Computed values

Task: estimate the r²SCAN+D3(BJ) result for a (001) slab of cubic cadmium monoxide (CdO) (Fm-3m, no. 225) (film thickness 7.1 Å) (remark: doubtful: it includes the strain energy of another functional's geometry).
Answer: surface energy 0.98 J/m2
Experiment gives CdO (Fm-3m) a mean surface energy of 0.5 J/m² (rough surface enthalpy from heat of dissolution of powder, heat of solution calorimetry).

Task: estimate the PBE+rVV10L result for tetragonal Nb2VCN2 (I4/mmm, no. 139).
Answer: formation energy -0.92 eV/atom

Q: What does RPBE give for Y4BiSbS3 (P-6m2) (remark: doubtful: it includes the strain energy of another functional's geometry)?
A: The energy of mixing from Y4Sb2S3 and Y4Bi2S3 in the P-6m2 structure is 0.959 meV/atom.

Task: estimate the GGA-PBEsol result for P substituting for C (site 3 of 3) in trigonal GeSi8C3 (P3m1, no. 156) (1/9 substitution).
Answer: lattice constant a 3.457 Å, lattice constant c 17.75 Å, mean distance from the doped site to its 4 nearest neighbours 2.333 Å and change in volume per atom 4.058 %

Task: estimate the PET-OMat-S+D3(BJ) (machine-learned potential) result for Cl substituting for Se (site 1 of 4) in trigonal In3GaSe4 (P3m1, no. 156) (1/16 substitution).
Answer: substitution energy -0.29 eV

Q: What does GGA-PBEsol give for hexagonal caesium nickel chloride (CsNiCl3) (P63/mmc, no. 194)?
A: The net magnetic moment is 0.40 μB/atom.

Task: estimate the HSE06@PBE result for a (001) slab of monoclinic SnSi2O6 (C2/c, no. 15) (film thickness 10.2 Å).
Answer: theoretical band gap 3.04 eV

Q: What does GGA-PBEsol give for a (0001) slab of trigonal TiW2 (P-3m1, no. 164) (film thickness 8.2 Å)?
A: The density of states within about 0.2 eV of the Fermi level is 0.954 states/eV per atom.

Q: What does SevenNet-0 (machine-learned potential) give for F substituting for O (site 3 of 3) in TiO2 (C2221) (1 in 24)?
A: The substitution energy is 0.51 eV.

Task: estimate the r²SCAN result for tetragonal Si5GeN8 (I-4, no. 82).
Answer: energy of mixing from Ge3N4 and Si3N4 in the I-43d structure 4.120 meV/atom

Task: estimate the GGA-PBEsol result for monoclinic PdAu4 (C2/m, no. 12).
Answer: formation energy -0.06 eV/atom

Q: What does GGA-PBE give for a (001) slab of orthorhombic titanium monoboride (TiB) (Pnma, no. 62) (film thickness 9.1 Å)?
A: The surface energy is 3.08 J/m2.

Task: estimate the PBE+D3(BJ) result for neutral H in an interstitial position in trigonal AlBNP (P3m1, no. 156) (36-atom supercell).
Answer: largest shift of a host atom 0.230 Å

Q: What does PBE+D3(BJ) give for Sb substituting for Mo in hexagonal WMoS2Se2 (P-6m2, no. 187) (1/4 substitution) (remark: doubtful)?
A: The net spin moment of the cell is 0.188 μB and the largest spin moment on one atom is 0.045 μB.

Q: What does PW91 give for a (100) slab of tetragonal In2GaAs3 (I-4m2, no. 119) (film thickness 6.3 Å)?
A: The electron affinity is 4.63 eV.

Q: What does r²SCAN give for a (11-20) slab of hexagonal SnGe (P63/mmc, no. 194) (film thickness 6.2 Å)?
A: The density of states within about 0.2 eV of the Fermi level is 0.612 states/eV per atom.